Computed values

Sc3AuIn2 (space group P4/mmm)
functional: DFT (r2SCAN)
formation enthalpy: -0.65 eV/atom

tetragonal CHN (space group I4mm)
functional: HSE06+D3
average electron effective mass: 0.99 mₑ

fcc Ar (space group Fm-3m), external pressure of 6 GPa
functional: rVV10
atomic volume: 23.9 Å3/atom

C$_{2}$N$_{2}$O$_{2}$Se (space group Pnma), external pressure of 1 GPa
functional: PBE0-1/3
calculated direct gap E$_{g}$,dir: 4.501 eV

Ta$_{2}$W$_{5}$ (space group C2/m)
functional: SevenNet-0 (machine-learned potential)
atomic volume: 16.7 Å3/atom

In3GaN4 (space group P3m1)
functional: DFT-PBEsol
remark: without LO-TO splitting
highest phonon wavenumber at q = 0 (without LO–TO splitting): 649 1/cm

Pb$_{5}$Si$_{4}$C$_{3}$ (space group Pm), external pressure of 2 GPa
functional: PET-OMat-S (machine-learned potential)
atomic volume: 23.0 Å3/atom

Y$_{2}$Pt (space group Pnma)
functional: hybrid DFT (HSE06)
average DOS within approximately ±0.4 eV of the Fermi level: 0.727 states/eV per atom

RhRu$_{6}$Pt (space group P-6m2)
functional: PET-OMat-S (machine-learned potential)
Hill-averaged shear modulus G$_{H}$: 140.5 GPa
E$_{VRH}$: 361.7 GPa
elastic stiffness c11: 482.6 GPa
elastic stiffness c12: 171.0 GPa
elastic stiffness c13: 176.4 GPa
elastic stiffness c33: 544.8 GPa

ZrTiV$_{3}$Ni (space group R3m), keeping the ZrTiV$_{3}$Ir lattice
functional: hybrid DFT (HSE06)
average DOS within approximately ±0.2 eV of the Fermi level: 0.705 states/eV per atom

Ta$_{2}$W$_{2}$S$_{7}$Te (space group P3m1)
functional: HSE06+D3(BJ)
average DOS within approximately ±0.4 eV of the Fermi level: 0.278 states/eV per atom

NbMo$_{2}$PtSe$_{8}$ (space group P2/m)
functional: SOGGA
average DOS within approximately ±0.4 eV of the Fermi level: 0.635 states/eV per atom